Ba$_{2}$BiO$_{6}$Ta [R-3, #148], Cr replacing Bi, 1/4 substitution | r2SCAN+rVV10 (remark: doubtful: it includes the strain energy of another functional's geometry) | substitution energy -2.30 eV
CrPd12Sn3 [P4/mmm], In substituting for Sn (site 1 of 2), 1 in 6 | r²SCAN | substitution energy 0.01 eV
Br$_{3}$PbTl [Cmcm, #63], Cl replacing Br (2-fold site), 1/18 substitution | r²SCAN | substitution energy -0.22 eV
wurtzite-stannite Cu$_{2}$MgSe$_{4}$Si, S replacing Se (site 1 of 3), 1/16 substitution | PBEsol | substitution energy -0.44 eV
ordered Zr$_{0.5}$Ti$_{0.5}$Se$_{2}$ [P2/m, #10], Cl replacing Se (next to 1 Ti and 2 Zr), 1/16 substitution | PET-OMat-S (machine-learned potential) (remark: doubtful: it includes the strain energy of another functional's geometry) | substitution energy -1.10 eV
Ca$_{5}$GaGe$_{2}$ [I4/mcm, #140], Sn replacing Ga, 1/4 substitution | r²SCAN | substitution energy -1.29 eV
Ni3Au3Te8 [R-3m], In substituting for Au (6-fold site), 1 in 6 | WC (remark: doubtful: it includes the strain energy of another functional's geometry) | substitution energy -0.63 eV
tetragonal AsCu$_{3}$S$_{4}$, C replacing S, 1/16 substitution | r²SCAN | substitution energy 3.45 eV
BaO$_{3}$Ti [C222$_{1}$, #20], Li replacing Ti (site 1 of 2), 1/6 substitution | PBEsol | substitution energy 9.58 eV
ordered MoAs$_{0.75}$P$_{0.25}$ [Pm, #6], Sb replacing As (site 1 of 3), 1/12 substitution | r²SCAN | substitution energy 1.25 eV
ZrS2I2, Te substituting for S (site 2 of 2) in a sheet, 1 in 12 | r2SCAN+rVV10 | substitution energy 0.92 eV
As$_{4}$Ga$_{3}$In$_{3}$N$_{2}$ [Cm, #8], O replacing N, 1/6 substitution | HSE06 (remark: doubtful) | substitution energy -1.98 eV